First-principles data

Calculations on La2AgAu in Pm with DFT-r2SCAN yield an energy width ΔE of the hyperbolic window of 0.00 eV and a mean interband ε″ (800–2500 nm) of 40.

With DFT-r2SCAN, we obtain for Rb2Au2Pb in C2/c an Au 5d partial density of states at the Fermi level per eV per Au atom of 0.041, a Pb 6s partial density of states at the Fermi level per eV per Pb atom of 0.027 and a Pb 6p partial density of states at the Fermi level per eV per Pb atom of 0.56.

With DFT-r2SCAN, we obtain for ZrRh2Ag in P4/mmm a V_zz(Zr) of -1.36 ×10²¹ V/m², a (V_xx − V_yy)/V_zz at the Zr site of 0.00, a modulus of the zirconium nuclear quadrupole coupling e²Qq/h of 5.79 MHz, a frequency of the uppermost Zr NQR line of 1.74 MHz, a V_zz(Rh) of -6.91 ×10²¹ V/m² and a (V_xx − V_yy)/V_zz at the Rh site of 0.38.

Calculations on Rb3IrO2 in Pnnm with r²SCAN+rVV10 shifted to the HSE06 gap yield a refractive index extrapolated to infinite wavelength of 1.98, an electronic contribution to the dielectric constant of 3.94, a refractive index at a wavelength of 589 nm of 2.10, a long-wavelength Δn of 0.043, a birefringence (λ = 589 nm) of 0.092 and an E_onset (direct absorption, α = 1/μm) of 2.72 eV.